Computed values

aqueous-phase conversion of [CdF(H2O)5]⁺ to [CdF(OH)(H2O)3] with release of H2O and H⁺ | ωB97M-V/SMD//B3LYP-D4 with no outer waters and a literature proton hydration energy (remark: this method missed its lab check; the method's mean absolute error on like measurements is 4.1 log units; a structure keeps a stray imaginary mode) | pKa at 25 °C 9.7 | standard Gibbs energy of reaction at 25 °C 55.6 kJ/mol
short-circuited W(110)/Hf0.5Zr0.5O2(001)/W(110) capacitor with a polar Pca2_1 film, 8 cation planes thick, ordered alloy, bcc W strained to fit the film, abrupt single-domain model, polarization counted from cubic fluorite, with 1/2 O added for each outermost cation at its top interface, polarized away from the top interface, planes counted from the interface that the polarization points away from | r²SCAN+rVV10 (remark: not checked against measurements) | density of states at the Fermi level in cation plane 1 0.057 per eV per cation | density of states at the Fermi level in cation plane 2 0.0027 per eV per cation | density of states at the Fermi level in cation plane 3 0.00018 per eV per cation | density of states at the Fermi level in cation plane 4 1.4e-05 per eV per cation | density of states at the Fermi level in cation plane 5 4.9e-05 per eV per cation | density of states at the Fermi level in cation plane 6 0.00054 per eV per cation
saddle point for the gas-phase Al(C2H5)3 + HI → Al(C2H5)2I + C2H6 protonolysis reaction, singlet pathway | ωB97X-D3(BJ) | Al-C distance (breaking bond) 2.02 Å | Al-C Mayer bond order (breaking bond) 0.87 | H-I distance (breaking bond) 1.71 Å | H-I Mayer bond order (breaking bond) 0.72 | Al-I distance (forming bond) 2.90 Å | Al-I Mayer bond order (forming bond) 0.36
unpassivated (100) surface of silicon with p(2×2)-ordered asymmetric dimers, etch step CH2F2(g) → CH2F (on 1 Si) + F (on 1 Si) (CH2F2 breaking its C-F bond), A_cell = 1.18 nm² | r²SCAN+rVV10 (remark: its k-points omit Γ, so the gap may be too wide) | highest occupied level of the slab (before the step, relative to vacuum) -5.35 eV | lowest unoccupied level of the slab (before the step, relative to vacuum) -4.91 eV
amorphous In-Ga-Zn oxide (In:Ga:Zn = 3:1:1), 11 non-hydroxyl O atoms (those within 4 Å of the defect) at interstitial H (charge -1; as a hydroxyl; nearest metals In at 2.7 Å, In at 2.7 Å, In at 3.0 Å, In at 3.3 Å and In at 3.5 Å) | r2SCAN (remark: not checked against measurements; a learned potential made the glass; it may ionize in a larger cell; metals trap two of the electrons, and in HSE06 such forms are almost never as stable as charge +1; without the cell's charged background, about 0.2 eV higher per unit of positive charge) | mean initial-state O 1s binding-energy shift (relative to the same atoms without the defect) -0.01 eV
gaseous SnMe, name: methyltin | B2GP-PLYP-D3(BJ)//ωB97X-D3(BJ) (remark: not checked against measurements) | vertical ionization energy 6.74 eV | adiabatic ionization energy 6.72 eV | vertical electron affinity 0.79 eV | adiabatic electron affinity 0.84 eV | anion vertical detachment energy 0.86 eV
quartz (O2Si) (space group P3221, #154), interstitial Cu atom (Cu_i), charge 0, spin 1/2, about C2 symmetry, nucleus: O with 2 Si at 1.63 to 1.64 Å and 1 Cu at 2.15 Å, 2.15 Å from the atom with the most spin, mean of 2 alike | HSE06 (remark: this charge is never the stable one) | net p spin on the atom (in its PAW sphere) 0.007 electrons
Al on Ga's site with added F near the interface of amorphous SiO2 on amorphous InGaZnO4 (model 2), 6.4 Å into the amorphous InGaZnO4 from interface 1 | HSE06 (remark: one site in one model; its depth differs with its charge; this method missed its lab check) | isotropic O-17 hyperfine coupling of the atom with the most spin (charge state +2) -51.7 MHz
polar orthorhombic (Pca21) Hf0.5Zr0.5O2 with Mg on 3.12% of the cation sites and compensating vacancies on 1.56% of the O sites, (111) film at -1% biaxial strain, one quasi-random Zr16Hf15MgO63 cell | r2SCAN (remark: not checked against measurements) | computed band gap (counting any defect levels) 4.18 eV
Si2N2O (space group Cmc21), B on Si's site next to interstitial H, charge -1, spin 1/2, about C1 symmetry, nucleus: Si with 1 O at 1.64 Å and 3 N at 1.71 to 1.74 Å, 2.82 Å from the atom with the most spin | DD-PBE0 on HSE06 geometries (remark: this charge is never the stable one; the isotropic part lacks core polarization) | isotropic ²⁹Si hyperfine coupling a -2.16 MHz | axial ²⁹Si hyperfine coupling b (A∥ = a + 2b) -0.49 MHz
RuAl (110) surface, bare before adsorption, with 8.0 × 10¹⁴ Cl atoms/cm² adsorbed, reaction 1/2 Cl2(g) → Cl(surface), 1.00 nm² slab cell | rev-vdW-DF2//r²SCAN+rVV10 (remark: r2SCAN+rVV10 missed its lab check; r2SCAN+rVV10's magnetism here may be an artefact) | mean reaction energy (from zero up to this coverage) -2.19 eV | mean reaction energy (from 4.0 per nm² up to this coverage) -2.12 eV
monoclinic ZrO2(001)/amorphous SiO2 stack, O atom (bonded to 1 Si at 1.60 Å and 1 Zr at 2.01 Å with an angle of 147°; 1.3 Å into the amorphous SiO2 from the interface) in a stack | r²SCAN ΔSCF on HSE06 geometries (remark: atoms' shifts narrowly missed their lab check; one small model of the interface; includes this model's interface dipole) | core-level O 1s binding-energy shift (relative to the mean line inside the monoclinic ZrO2) 0.15 eV
hcp Re (space group P63/mmc), r2SCAN structure | r2SCAN (remark: the lattice has imaginary phonons at 295 K in one or more functionals) | product ρλ of resistivity and mean free path (constant mean free path, along a) 7.23 ×10⁻¹⁶ Ω m² | product ρλ of resistivity and mean free path (constant mean free path, along c) 4.53 ×10⁻¹⁶ Ω m² | product ρλ of resistivity and mean free path (constant mean free path, from the conductivity's mean over directions) 6.03 ×10⁻¹⁶ Ω m²
vacant O site near the interface of SiO2 on both polar faces of GaN, interface 1 between GaN (Ga face, (0001)) and amorphous SiO2, 5.8 Å into the SiO2, 2 Si nearest neighbours | TASK (remark: one site in one model; shallow levels aren't counted) | stable charge with the Fermi level at the VBM of GaN 2 e | stable charge with the Fermi level at the CBM of GaN 0.00 e
AlN(0001) slab in which three of every four top aluminum atoms carry NH2 and the fourth carries NH3, acetic acid adsorbed, in-plane cell area 1.00 nm² | transition-state theory on ωB97M-V//r²SCAN+rVV10 (remark: not checked against measurements; the polar slab has an unscreened field) | Arrhenius activation energy of molecular desorption (250 °C) 0.50 eV | log10 of the rate constant of molecular desorption in s⁻¹ (150 °C) 10.6 | log10 of the rate constant of molecular desorption in s⁻¹ (250 °C) 11.8 | log10 of the rate constant of molecular desorption in s⁻¹ (350 °C) 12.5 | log10 of the rate constant of molecular desorption in s⁻¹ (450 °C) 13.1
neutral O atom interacting with a neutral Mn atom in vacuum, lowest-energy electronic solution found, vs. two non-interacting atoms | scalar-relativistic MP2 (remark: not checked against measurements) | interaction energy (0.4 Å apart) 832.3 eV | interaction energy (0.45 Å apart) 597.2 eV | interaction energy (0.5 Å apart) 422.8 eV | interaction energy (0.6 Å apart) 214.0 eV | interaction energy (0.7 Å apart) 112.7 eV | interaction energy (0.8 Å apart) 61.78 eV
an O vacancy with added H near the interface of amorphous Al2O3 on amorphous InGaZnO4, 1.2 Å into the amorphous Al2O3 from interface 1 | r2SCAN (remark: one site in one model; includes a wider rearrangement of the stack; the passivant doesn't stay bonded at the defect; not checked against measurements) | binding energy (positive if bound) relative to a free H atom (charge +1 before and after) 3.45 eV
aqueous cleavage of the In-O bond of In(OH)2(H2O)-OGa(OH)2(H2O) (a cluster model of an oxide of In, Ga, Zn or Sn, such as IGZO or ITO) by HF2⁻, pathway with the entering group first bound to the metal, at 1 M etchant with 3 more explicit waters | r²SCAN-D4/SMD//B3LYP-D4 (remark: this method missed its lab check; includes the metal's uptake of water; the metal may hold too few waters; forms with a further bridge, which can be much lower, were left out) | Gibbs energy of the reactant complex relative to the separated reactants (25 °C) -67.8 kJ/mol | Gibbs energy of the first transition state relative to the separated reactants (In-F forms and In-O breaks, 25 °C) -40.9 kJ/mol | Gibbs energy of the first intermediate relative to the separated reactants (with the bond whole and a new group other than water on the metal, 25 °C) -82.8 kJ/mol | Gibbs energy of the second transition state relative to the separated reactants (In-F forms, 25 °C) -48.8 kJ/mol | Gibbs energy of the second intermediate relative to the separated reactants (with the bond whole and a new group other than water on the metal, 25 °C) -87.6 kJ/mol | Gibbs energy of the third transition state relative to the separated reactants (In-O breaks, 25 °C) -47.5 kJ/mol
amorphous In-Ga-Zn oxide (In:Ga:Zn = 2:1:3), Zn atom (bonded to 5 O at 1.99 to 2.49 Å), defect-free, quenched sample 1 | r2SCAN (remark: such values missed their lab check; a learned potential made the glass) | quadrupole coupling C_Q of ⁶⁷Zn -20.2 MHz | field-gradient asymmetry η 0.10
the gas-phase dissociative electron attachment e⁻ + MoCl4(OMe) → MoCl3(OMe)⁻ + Cl | B2GP-PLYP-D3(BJ)//ωB97X-D3(BJ) (remark: not checked against measurements) | thermochemical threshold energy at 0 K 0.29 eV
InGaZnO4 (amorphous, quench rate = 270 K/ps), non-defective | HSE06 on r²SCAN geometries (remark: such values missed their lab check; a learned potential made the glass) | mean size of the quadrupole coupling C_Q of ¹⁷O (mean over 8 quenched samples) 3.91 MHz | mean size of the quadrupole coupling C_Q of ¹⁷O (lowest of 8 quenched samples) 3.64 MHz | mean size of the quadrupole coupling C_Q of ¹⁷O (highest of 8 quenched samples) 4.21 MHz | scatter (1σ) of the mean size of the quadrupole coupling C_Q of ¹⁷O (over 8 quenched samples) 0.17 MHz | mean size of the quadrupole coupling C_Q of ⁶⁷Zn (mean over 8 quenched samples) 24.4 MHz | mean size of the quadrupole coupling C_Q of ⁶⁷Zn (lowest of 8 quenched samples) 19.6 MHz
amorphous In-Ga-Zn oxide (In:Ga:Zn = 1:2:1), In atom (bonded to 6 O; to 5 O without the defect; 2.44 Å from the defect) at an O vacancy (charge 0; the missing O was bonded to 3 In and 1 Ga; nearest metals In at 1.3 Å, Ga at 2.0 Å, In at 2.4 Å, In at 2.5 Å and Zn at 3.1 Å) | LAK on r²SCAN geometries (remark: such values missed their lab check, which had only other elements; a learned potential made the glass) | quadrupole coupling C_Q of ¹¹⁵In 237 MHz
an extra Ru atom in organosilicate glass (SiCOH) with one methyl group to three Si, charge 0, mean over cells' lowest sites | r2SCAN (remark: this method missed its lab check; the glass is a bond-switching model) | distance from Ru to its nearest atom 1.72 Å
N GB diffusion in fcc Rh (along the Σ3(111)[1-10] STGB) | r2SCAN (remark: this method missed its lab check) | migration barrier of the interstitial N (along [1-10]) 1.07 eV | migration barrier of the interstitial N (along [11-2]) 1.07 eV